Within r²SCAN on r²SCAN+rVV10 geometries, a surface Zr atom (bonded to 7 O, and to O of the adsorbate; 1.5 Å below the adsorbate-free surface's top heavy atom) beside intact adsorbed O3 on bare, unpassivated (-111) surface of the monoclinic polymorph of ZrO2 (coverage 0.75 × 10¹⁴ cm⁻²) is found to have an atoms-in-molecules (AIM) charge on Zr in the ground state of 2.64 e and a Bader charge of Zr with the core hole (hole charge included) of 2.67 e.